Q: What does transition-state theory with Eckart tunneling on PW6B95-D3(BJ)//ωB97X-D3(BJ) give for the gas-phase ligand exchange SiH2I2 + SiH2Cl2 → SiHClI2 + SiH3Cl (remark: not checked against measurements)?
A: The log10 of the rate constant in cm³ molecule⁻¹ s⁻¹ (100 °C, high-pressure limit) is -36.9, the log10 of the rate constant in cm³ molecule⁻¹ s⁻¹ (200 °C, high-pressure limit) is -32.2, the log10 of the rate constant in cm³ molecule⁻¹ s⁻¹ (300 °C, high-pressure limit) is -29.2 and the log10 of the rate constant in cm³ molecule⁻¹ s⁻¹ (400 °C, high-pressure limit) is -27.0.

Q: What does transition-state theory with Eckart tunneling on PBE0-D3(BJ)//ωB97X-D3(BJ) give for the gas-phase reaction Si(CH3)3(OCH3) + cyclo[OSiH2OSiH2] → Si(CH3)3(OSiH2OSiH2OCH3) (second reactant: a molecular model of a siloxane ring of two Si; surface modeled: silica) (remark: not checked against measurements)?
A: The log10 of the rate constant in cm³ molecule⁻¹ s⁻¹ (100 °C, high-pressure limit) is -20.1, the log10 of the rate constant in cm³ molecule⁻¹ s⁻¹ (200 °C, high-pressure limit) is -19.3, the log10 of the rate constant in cm³ molecule⁻¹ s⁻¹ (300 °C, high-pressure limit) is -18.7 and the log10 of the rate constant in cm³ molecule⁻¹ s⁻¹ (400 °C, high-pressure limit) is -18.2.

Q: What does transition-state theory with Eckart tunneling on ωB97M-V//ωB97X-D3(BJ) give for the homogeneous gas reaction SiH(CH3)3 + OH → SiH(CH2)(CH3)2 + H2O (abstraction route)?
A: The log10 of the rate constant in cm³ molecule⁻¹ s⁻¹ (100 °C, high-pressure limit) is -12.8, the log10 of the rate constant in cm³ molecule⁻¹ s⁻¹ (200 °C, high-pressure limit) is -12.7, the log10 of the rate constant in cm³ molecule⁻¹ s⁻¹ (300 °C, high-pressure limit) is -12.7 and the log10 of the rate constant in cm³ molecule⁻¹ s⁻¹ (400 °C, high-pressure limit) is -12.6.

Q: What does transition-state theory with Eckart tunneling on ωB97M-V//ωB97X-D3(BJ) give for the gas-phase abstraction Ni(acac)2 + OH → Ni(CH3C(O)CHC(CH2)O)(acac) + H2O (acac: acetylacetonate) (remark: not checked against measurements; a ground state's spin is unsure)?
A: The log10 of the rate constant in cm³ molecule⁻¹ s⁻¹ (100 °C, high-pressure limit) is -13.4, the log10 of the rate constant in cm³ molecule⁻¹ s⁻¹ (200 °C, high-pressure limit) is -13.5, the log10 of the rate constant in cm³ molecule⁻¹ s⁻¹ (300 °C, high-pressure limit) is -13.4 and the log10 of the rate constant in cm³ molecule⁻¹ s⁻¹ (400 °C, high-pressure limit) is -13.4.

Q: What does transition-state theory with Eckart tunneling on CCSD(T)//ωB97X-D3(BJ) give for the gas-phase protolysis TiF4 + N2H4 → Ti(NH2NH)F3 + HF (remark: the same calculation in ωB97M-V missed its lab check on rates; its basis overbinds saddles with such heavy atoms, so the barrier is probably too low)?
A: The log10 of the rate constant in cm³ molecule⁻¹ s⁻¹ (100 °C, high-pressure limit) is -17.8, the log10 of the rate constant in cm³ molecule⁻¹ s⁻¹ (200 °C, high-pressure limit) is -17.0, the log10 of the rate constant in cm³ molecule⁻¹ s⁻¹ (300 °C, high-pressure limit) is -16.4 and the log10 of the rate constant in cm³ molecule⁻¹ s⁻¹ (400 °C, high-pressure limit) is -15.9.

Q: What does transition-state theory with Eckart tunneling on r2SCAN-D4//ωB97X-D3(BJ) give for the gas-phase abstraction Ir(EtCp)(cod) + H → Ir(cyclo[C(CHCH3)CHCHCHCH])(cod) + H2 (cod: 1,5-cyclooctadiene) (remark: not checked against measurements)?
A: The log10 of the rate constant in cm³ molecule⁻¹ s⁻¹ (100 °C, high-pressure limit) is -9.2, the log10 of the rate constant in cm³ molecule⁻¹ s⁻¹ (200 °C, high-pressure limit) is -9.5, the log10 of the rate constant in cm³ molecule⁻¹ s⁻¹ (300 °C, high-pressure limit) is -9.6 and the log10 of the rate constant in cm³ molecule⁻¹ s⁻¹ (400 °C, high-pressure limit) is -9.7.

Q: What does transition-state theory with Eckart tunneling on CCSD(T)//ωB97X-D3(BJ) give for the vapor-phase oxidative addition (OA) step RhCl3 + H2 → RhH2Cl3 (remark: the same calculation in ωB97M-V missed its lab check on rates; a ground state's spin is unsure; one step's saddle wasn't found in DFT; a far lower saddle may exist; may be far slower at low pressure; another path may be far faster; its basis overbinds saddles with such heavy atoms, so the barrier is probably too low)?
A: The log10 of the rate constant in cm³ molecule⁻¹ s⁻¹ (100 °C, high-pressure limit) is -12.2, the log10 of the rate constant in cm³ molecule⁻¹ s⁻¹ (200 °C, high-pressure limit) is -12.0, the log10 of the rate constant in cm³ molecule⁻¹ s⁻¹ (300 °C, high-pressure limit) is -12.0 and the log10 of the rate constant in cm³ molecule⁻¹ s⁻¹ (400 °C, high-pressure limit) is -11.9.

Q: What does transition-state theory with Eckart tunneling on ωB97M-V//ωB97X-D3(BJ) give for the gas-phase reaction HF + cyclo[NHSiH2NHSiH2] → NH2SiH2NHSiH2F (second reactant: a molecular model of a silazane ring of two Si; surface modeled: silicon nitride) (remark: not checked against measurements; a structure keeps a stray imaginary mode)?
A: The log10 of the rate constant in cm³ molecule⁻¹ s⁻¹ (100 °C, high-pressure limit) is -17.8, the log10 of the rate constant in cm³ molecule⁻¹ s⁻¹ (200 °C, high-pressure limit) is -16.8, the log10 of the rate constant in cm³ molecule⁻¹ s⁻¹ (300 °C, high-pressure limit) is -16.1 and the log10 of the rate constant in cm³ molecule⁻¹ s⁻¹ (400 °C, high-pressure limit) is -15.6.

Task: estimate the transition-state theory with Eckart tunneling on r2SCAN-D4//ωB97X-D3(BJ) result for the gas-phase ligand exchange SiH3N(CH3)2 + Zn(C2H5)2 → SiH2(CH2CH3)(N(CH3)2) + ZnH(C2H5) (remark: not checked against measurements).
Answer: log10 of the rate constant in cm³ molecule⁻¹ s⁻¹ (100 °C, high-pressure limit) -27.6, log10 of the rate constant in cm³ molecule⁻¹ s⁻¹ (200 °C, high-pressure limit) -25.2, log10 of the rate constant in cm³ molecule⁻¹ s⁻¹ (300 °C, high-pressure limit) -23.7 and log10 of the rate constant in cm³ molecule⁻¹ s⁻¹ (400 °C, high-pressure limit) -22.6

Q: What does transition-state theory with Eckart tunneling on CCSD(T)//ωB97X-D3(BJ) give for the formation of MoO(CH3O)(OH)F2 from MoO2F2 and CH3OH via gas-phase addition (remark: not checked against measurements; may be far slower at low pressure; its basis overbinds saddles with such heavy atoms, so the barrier is probably too low)?
A: The log10 of the rate constant in cm³ molecule⁻¹ s⁻¹ (100 °C, high-pressure limit) is -21.3, the log10 of the rate constant in cm³ molecule⁻¹ s⁻¹ (200 °C, high-pressure limit) is -20.0, the log10 of the rate constant in cm³ molecule⁻¹ s⁻¹ (300 °C, high-pressure limit) is -19.0 and the log10 of the rate constant in cm³ molecule⁻¹ s⁻¹ (400 °C, high-pressure limit) is -18.3.

Task: estimate the transition-state theory with Eckart tunneling on r2SCAN-D4//ωB97X-D3(BJ) result for the gas-phase formation of SiH(CH3)3 and AlH2Cl from SiCl(CH3)3 and AlH3 via ligand exchange (remark: not checked against measurements).
Answer: log10 of the rate constant in cm³ molecule⁻¹ s⁻¹ (100 °C, high-pressure limit) -13.8, log10 of the rate constant in cm³ molecule⁻¹ s⁻¹ (200 °C, high-pressure limit) -13.8, log10 of the rate constant in cm³ molecule⁻¹ s⁻¹ (300 °C, high-pressure limit) -13.8 and log10 of the rate constant in cm³ molecule⁻¹ s⁻¹ (400 °C, high-pressure limit) -13.7

Task: estimate the transition-state theory with Eckart tunneling on PW6B95-D3(BJ)//ωB97X-D3(BJ) result for the gas-phase protolysis Ir(MeCp)(chd) + CH3OH → Ir(CH3O)(chd) + MeCpH (MeCpH: 1-methylcyclopentadiene, chd: 1,3-cyclohexadiene) (remark: the same calculation in ωB97M-V missed its lab check on rates).
Answer: log10 of the rate constant in cm³ molecule⁻¹ s⁻¹ (100 °C, high-pressure limit) -35.5, log10 of the rate constant in cm³ molecule⁻¹ s⁻¹ (200 °C, high-pressure limit) -31.1, log10 of the rate constant in cm³ molecule⁻¹ s⁻¹ (300 °C, high-pressure limit) -28.2 and log10 of the rate constant in cm³ molecule⁻¹ s⁻¹ (400 °C, high-pressure limit) -26.1